Q: What does Boltzmann equation in PET-MAD, on a structure that the potential relaxed and DFT didn't give for trigonal SrGe8O2 (P-3m1) (temperature: 300)?
A: The mean lattice thermal conductivity κL at room temperature (BTE, machine learning potential) is 16.20 W/(m K), the lattice contribution to the thermal conductivity at room temperature, maximum over all directions (Boltzmann transport, machine-learnt potential) is 17.12 W/(m K), the lattice thermal conductivity along the least conductive direction at room temperature (BTE, machine-learned potential) is 14.36 W/(m K), the ratio of maximum to minimum directional lattice thermal conductivity at room temperature from the Boltzmann transport equation with a machine learning interatomic potential is 1.19, the orientation-averaged phonon thermal conductivity at room temperature excluding phonon-isotope scattering (BTE with MLIP force constants) is 17.05 W/(m K) and the average phonon linewidth-to-frequency ratio at room temperature from the Boltzmann transport equation with a machine-learned interatomic potential is 0.96 %.

Q: What does r2SCAN, from the optical spectrum give for tetragonal Ba2Pd (P42/mnm)?
A: The plasma frequency of the conduction electrons is 1.81 eV.